First-principles data

Crystal; System; Functional; Remark; Result
amorphous indium gallium zinc oxide with an atomic ratio of In:Ga:Zn = 5:1:3; "O atom (neighbours Ga at 1.85 Å (which has 4 O), Zn at 1.97 Å (4 O), In at 2.11 Å (5 O), Zn at 2.46 Å (3 O); 3.19 Å from the defect) at an O vacancy (charge 0; the missing O was bonded to 2 In and 2 Zn; nearest metals Zn at 1.7 Å, Zn at 1.8 Å, In at 2.4 Å, In at 2.7 Å and Zn at 2.7 Å)"; HSE06 ΔSCF on r2SCAN geometries; "not checked against measurements; a learned potential made the glass"; core-level O 1s binding-energy shift (relative to its element's mean in the defect-free film) 0.34 eV
gaseous RhCp(OH2); name: aqua(cyclopentadienyl)rhodium; ωB97M-V without VV10//ωB97X-D3(BJ); not checked against measurements; mean static electronic polarizability 14.5 Å³